Calculated properties

## manganese mercury selenide (MnHg3Se4) (P-43m)
r2SCAN+rVV10 results
magnetization M: 0.62 μB/atom

## platinum germanide (Pt3Ge) (P63/mmc), using the Ni3Ge cell parameters
DFT-PBEsol results
calculated energy band gap: 0.00 eV

## AgBGe4N4 (P-43m)
BLYP results
direction-averaged hole mass m_h (harmonic mean): 1.148 mₑ

## TiSi4C5 (R3m), +2% strain along [1-100], no Poisson relaxation
DFT-PBEsol results
electron effective mass m*: 0.51 mₑ

## manganese zinc indium nitride (MnZn2InN) (P4/mmm)
DFT-HSE06 results
magnetization M: 0.74 μB/atom

## calcium nickel antimonide (CaNi2Sb2) (I4/mmm)
DFT-PBEsol results
ρ_calc: 6.725 g cm⁻³
mean NN distance: 2.656 Å
unit cell dimension a: 4.320 Å
length of lattice vector c: 10.61 Å
avg. NN distance at the Ca site (18 neighbors): 3.451 Å

## lead cadmium tin sulfide (Pb2CdSn3S6) (C2/m)
DFT (LDA) results
calculated minimum direct energy gap: 0.267 eV

## Mg2ZnBN3 (P63/mmc)
GLLB-SC results
calculated energy band gap: 2.18 eV

## barium strontium cadmium telluride (BaSr2CdTe4) (P2/m)
MS-PBEl results
ΔH_f: -1.37 eV per atom

## C7H5As (Pc)
rVV10 results
ΔH_f: 0.20 eV per atom

## copper indium antimonide (CuInSb) (I4mm)
r2SCAN+SOC results
D(E) averaged from about 0.2 eV below to about 0.2 eV above E_F: 0.399 states/eV per atom

## LiNbO3-type zinc metagermanate (R3c)
TM results
remark: doubtful: it includes the strain energy of another functional's geometry
ΔH_f: -1.64 eV per atom

## GaAl2InAs2Sb2 (Cm)
SCAN+rVV10 results
average volume per atom: 26.9 Å³ per atom

## Ti-Nb-Ga compound TiNb3Ga4 (Pmm2)
DFT-HSE06 results
calculated energy band gap: 0.00 eV

## H6VO3F3 (R3m)
LDA+U results
direction-averaged hole mass m_h (harmonic mean): 4.746 mₑ
largest local magnetic moment (spin contribution): 1.850 μB

## Pd3In (Pm-3m)
HSE03 results
D(E) averaged from about 0.2 eV below to about 0.2 eV above E_F: 0.511 states/eV per atom
⟨v_F⟩: 5.402 10⁵ m/s